Computed values

compound & system & theory & shortest distance from the molecule's Ta to the surface's Mo [angstrom] & shortest distance from the molecule's N to the surface's Mo [angstrom] & maximum adsorption-induced Ta–N bond stretching in the molecule [%] & total Bader charge of the adsorbed molecule [e] \\
\hline
clean (110) surface of molybdenum & (tert-butylimido)tris(dimethylamido)tantalum adsorbed, in-plane cell area 1.12 nm² & r2SCAN+rVV10 & 2.68 & 2.04 & 15 & -0.97 \\